First-principles data

At the DFT (LDA) level, N-site C (C_N) (next to 6 Sc) in rhombohedral scandium aluminum nitride Sc6AlN7 [R-3, no. 148] (1 of 14 replaced) (remark: doubtful: it includes the strain energy of another functional's geometry) shows a ΔE_sub of 4.76 eV.
According to DFT (r2SCAN), Ni substituting for Ge in MgGeAs2 [I-42d] (1 in 8) has a ΔE_sub of 1.72 eV.
At the MACE-MPA-0 (machine-learned potential) level, Se-site Te (Te_Se) (site 1 of 3) in orthorhombic ordered Cd0.25Hg0.75Se [Pmn21, no. 31] (1 of 16 replaced) shows a ΔE_sub of 0.17 eV.
According to hybrid DFT (HSE06), Sr-site Y (Y_Sr) in rhombohedral Sr-Ir-Zn compound SrIrZn2 [R3m, no. 160] (1 of 8 replaced) has a ΔE_sub of -0.59 eV.
According to vdW-DF-cx, Se-site P (P_Se) (site 1 of 4) in monoclinic Sn2TiS2Se4 [Cm, no. 8] (1 of 12 replaced) (remark: doubtful: it includes the strain energy of another functional's geometry) has a ΔE_sub of 1.64 eV.
According to hybrid DFT (HSE06), Mo-site W (W_Mo) (next to 2 Mo and 6 Ta) in orthorhombic Ta-Mo compound Ta5Mo3 [Pmm2, no. 25] (1 of 12 replaced) has a ΔE_sub of 0.22 eV.
According to SevenNet-0 (machine-learned potential), Cu-site Ga (Ga_Cu) in tetragonal Fe-Pt-Cu compound FePt6Cu [P4/mmm, no. 123] (1 of 4 replaced) has a ΔE_sub of -1.16 eV.
According to DFT (PBEsol), Mo substituting for Nb (16-fold site) in Nb [P63/mmc] (1 in 36) has a ΔE_sub of 0.84 eV.
At the AM05 level, Zn-site In (In_Zn) (6-fold site) in hexagonal Sc-Zn compound ScZn2 [P63/mmc, no. 194] (1 of 24 replaced) (remark: doubtful: it includes the strain energy of another functional's geometry) shows a ΔE_sub of 0.09 eV.
According to hybrid DFT (HSE06), Ni substituting for Co in SrCo2C2 [I4/mmm] (1 in 10) (remark: doubtful: it includes the strain energy of another functional's geometry) has a ΔE_sub of 0.11 eV.
According to SevenNet-l3i5 (machine-learned potential), Ge-site Al (Al_Ge) (site 2 of 3) in tetragonal ordered Sn0.125Ge0.75Si0.125 [I-4, no. 82] (1 of 24 replaced) has a ΔE_sub of 0.14 eV.
At the DFT (r2SCAN) level, Co-site Ni (Ni_Co) in tetragonal ordered HfIrCoIn0.5Al0.5 [P-4m2, no. 115] (1 of 8 replaced) shows a ΔE_sub of -0.04 eV.
According to hybrid DFT (HSE06), In substituting for Al in Rh5Al [Cmmm] (1 in 6) has a ΔE_sub of 1.53 eV.
According to MACE-MPA-0 (machine-learned potential), Rb substituting for K in Cs5KBi2 [P-6m2] (1 in 4) has a ΔE_sub of -0.01 eV.
At the MACE-MPA-0 (machine-learned potential) level, In-site Zn (Zn_In) in hexagonal gadolinium indate (1 of 6 replaced) shows a ΔE_sub of 1.35 eV.
At the DFT (r2SCAN) level, Pt-site In (In_Pt) in orthorhombic Nb-Pt compound NbPt2 [Immm, no. 71] (1 of 18 replaced) (remark: doubtful) shows a ΔE_sub of 0.92 eV.
According to DFT (PBEsol), Mg-site Co (Co_Mg) in ilmenite-type magnesium metagermanate (1 of 8 replaced) has a ΔE_sub of 4.77 eV.
According to hybrid DFT (HSE06), Cs-site Ba (Ba_Cs) in monoclinic TaCs2Br2I4 [C2/m, no. 12] (1 of 8 replaced) has a ΔE_sub of -0.88 eV.
At the optB88-vdW level, Mg substituting for Hf in HfSe3 [P21/m] (1 in 8) (remark: doubtful: it includes the strain energy of another functional's geometry) shows a ΔE_sub of 3.20 eV.
According to r2SCAN+rVV10, Mg-site Mn (Mn_Mg) (next to 4 In and 8 Mg) in tetragonal ordered Mg3In0.5Al0.5 [P4/mmm, no. 123] (1 of 24 replaced) has a ΔE_sub of 0.28 eV.
At the DFT (r2SCAN) level, S substituting for Se in Y2TeSe [P63/mmc] (1 in 8) shows a ΔE_sub of -0.56 eV.
According to PET-OMat-S (machine-learned potential), Ta-site Zr (Zr_Ta) in cubic Ta-W compound TaW7 [Pm-3, no. 200] (1 of 8 replaced) has a ΔE_sub of 0.98 eV.
At the DFT (r2SCAN) level, Co-site Cu (Cu_Co) in hexagonal zirconium cobalt antimonide Zr5CoSb3 [P63/mcm, no. 193] (1 of 4 replaced) shows a ΔE_sub of -0.32 eV.
According to hybrid DFT (HSE06), Nb-site Hf (Hf_Nb) in trigonal barium strontium niobium oxide Ba3SrNb2O9 [P-3m1, no. 164] (1 of 4 replaced) (remark: doubtful: it includes the strain energy of another functional's geometry) has a ΔE_sub of 1.20 eV.
According to rVV10, P substituting for S (site 3 of 5) in Sn4PtS10 [P-3m1] (1 in 30) has a ΔE_sub of 2.11 eV.
At the r2SCAN+rVV10 level, Ag-site Cr (Cr_Ag) in orthorhombic silver sesquioxide [Fdd2, no. 43] (1 of 12 replaced) shows a ΔE_sub of -4.87 eV.
At the r2SCAN+SOC level, Ru substituting for Ir in TaIrSi [F-43m] (1 in 16) shows a ΔE_sub of 1.60 eV.
At the r2SCAN+rVV10 level, In substituting for Sn (site 1 of 3) in TiFe6Sn6 [P6/mmm] (1 in 18) (remark: not the ground state; doubtful: it includes the strain energy of another functional's geometry) shows a ΔE_sub of 0.09 eV.
According to HSE06+D3(BJ), Ti-site Hf (Hf_Ti) in rhombohedral Ti2PS2 [R-3m, no. 166] (1 of 14 replaced) (remark: doubtful: it includes the strain energy of another functional's geometry) has a ΔE_sub of -0.47 eV.
At the PET-OMat-S (machine-learned potential) level, Cd-site Bi (Bi_Cd) in cadmium silicon diphosphide chalcopyrite (1 of 10 replaced) shows a ΔE_sub of 1.88 eV.
According to SevenNet-l3i5+D3(BJ) (machine-learned potential), Hg-site Cd (Cd_Hg) (5-fold site) in triclinic mercuric tellurite [P-1, no. 2] (1 of 8 replaced) has a ΔE_sub of -1.73 eV.
At the r2SCAN+rVV10 level, Ni-site Co (Co_Ni) in tetragonal Pt-Pd-Ni compound PtPd4Ni4 [I4/mmm, no. 139] (1 of 12 replaced) shows a ΔE_sub of -0.13 eV.